Simulation summary

A neutral Zr interstitial in MgZr6N (space group P-1) (24-atom cell, from the pure elements) was studied in HSE (remark: doubtful: it includes the strain energy of another functional's geometry), where its ΔEf equals 2.50 eV.
Within HSE, the (100) surface of PtAuCuIn (space group I-4m2) (8.0 Å film) is found to have a calculated bandgap of 0.00 eV.
The neutral v_Ra defect in MoMgRa2O6 (space group Fm-3m) (30-atom host supercell) was studied in HSE, where its calculated energy of the lowest unoccupied state relative to the highest occupied state equals 0.599 eV, its total magnetization of the cell equals 2 Bohr magnetons and its maximum local spin moment equals 0.625 Bohr magnetons.
Within HSE, the Pt_Pd defect in Al8Pd4Sr (space group C2/m) (on 1 of 8 sublattice sites) is found to have an energy of substitution of -0.47 eV.
Within GGA-PBEsol, a neutral Hf-on-Ge antisite in HfGe3Si2N8 (space group R3m) (28-atom cell, from the pure elements) is found to have a ΔEf of -2.55 eV.
A neutral F vacancy in FrPbF3 (space group R3c) (30-atom cell) was studied in SCAN0, where its calculated width of the largest electronic gap close to EF equals 2.237 eV, its calculated energy of the lowest unoccupied state relative to the highest occupied state equals 1.959 eV, its total magnetization of the cell equals 1 Bohr magnetons and its maximum local spin moment equals 0.261 Bohr magnetons.
Within HSE, the (100) surface of Al2PAs (space group Pmn21) (5.9 Å film) is found to have a calculated minimum vertical band gap of 2.080 eV.
A neutral N vacancy in Ti4AuInN2 (space group P-6m2) (32-atom cell, from the pure elements) was studied in PET-OMat-S (machine-learned potential), where its ΔEf equals 4.39 eV.